Calculated properties

According to r2SCAN, an O atom (bonded to 1 In, 1 Ga and 1 Zn; 3.35 Å from the defect) at interstitial H (charge +1; as a hydroxyl; nearest metals In at 2.6 Å, Ga at 2.6 Å, In at 3.0 Å, Ga at 3.0 Å and Zn at 3.5 Å) in low-density amorphous InGaZnO4 (5.53 g/cm³) (remark: not checked against measurements; a learned potential made the glass; includes a lasting rearrangement of the glass; without the cell's charged background, about 0.2 eV higher per unit of positive charge; with the core hole its sign may differ) has an initial-state oxygen 1s core-electron binding energy minus its mean value in the film without defects of -0.40 eV and an initial-state O 1s core-level binding energy shift relative to the same atom in the defect-free structure of -0.01 eV.